Formula & Case & Theory & Remark & Si-Cl separation at the saddle point for the dissociating bond [angstrom] & Absolute value of the transition-state imaginary frequency, frozen slab [1/cm] & q$_{ads}$(TS), net Bader charge [e] & ZPVE correction to the forward barrier height [eV] \\
\hline
Si$_{2}$Cl$_{6}$* → SiCl$_{2}$SiCl$_{3}$* + Cl* on Co/Si-terminated CoSi(100) with 3.4 preadsorbed PF$_{3}$ per nm² & 1.17 nm² cell & rev-vdW-DF2 & - & 3.10 & 68 & -0.64 & -0.01 \\
Si$_{2}$Cl$_{6}$* dissociation to SiCl$_{2}$SiCl$_{3}$* + Cl* on the (10-12) face of Si-terminated TaSi$_{2}$ carrying 6.5 CH$_{3}$O per nm² & 1.53 nm² cell & rev-vdW-DF2 & the surface itself rearranges; the barrier may be too low, as DFT didn't follow the whole path & 2.47 & 117 & -0.66 & -0.05 \\